Formula & Space group & Case & experiment & Method & Result \\
\hline
zinc metasilicate & Imm2 & uniaxial ε_[010] = -3%, ε_⊥ = 0 & - & PET-OMAD-S (machine-learned potential) & energy relative to the unstrained cell 8.738 meV/atom; uniaxial stress, positive in tension -11.04 GPa \\
alpha-molybdenum diboride & - & - & formation enthalpy -96.2 kJ/mol (hexagonal, 298 K) & SCAN & formation energy -0.23 eV/atom \\
tetragonal PbTiO3 & P4mm & - & static permittivity 200 (tetragonal perovskite, 298 K) & DFT (PBE) & static dielectric constant 32.9 \\
Al3GaCdMgO8 & R3m & constrained to the MgZnGaAl3O8 lattice & - & DFT (PBEsol) & mean distance to the nearest neighbour 1.914 Å; mean distance from the Cd site to its 4 nearest neighbours 2.041 Å \\
BFN & P4/mmm & under biaxial strain of -0.8% in the (110) plane & - & LAK & magnetic moment 0.48 μB/atom \\
MgZnHgTe3 & C222 & - & - & r2SCAN+D3(BJ)-ATM & electron effective mass 0.11 m_e \\
zinc telluride & P63mc & - & - & DFT (r2SCAN) & lowest optical phonon at the zone centre (negative if imaginary) 35.51 cm⁻¹ \\
Nb2O5 & C2/m & - & Nb2O5 (phase not stated): band gap 3.4 eV (approximate) & PBE0 & calculated band gap 4.65 eV \\
Zr2CTe & P63/mmc & - & - & SevenNet-0 (machine-learned potential) & bulk modulus 125 GPa \\
Sn8S3Se3Te2 & Pm & on the lattice of Ge8S3Se3Te2 & - & revTPSS & density of states within about 0.4 eV of the Fermi level 0.105 states/eV per atom \\
ZnHgTe2 & P3m1 & - & - & PBE0 & calculated smallest direct gap 1.435 eV \\
AgAl2S4 & I4/mmm & - & - & DFT (PBE) & density 3.138 g/cm³; mean distance to the nearest neighbour 2.254 Å; lattice constant a 4.842 Å; lattice constant c 13.09 Å; mean distance from the Al site to its first shell of neighbours 2.128 Å \\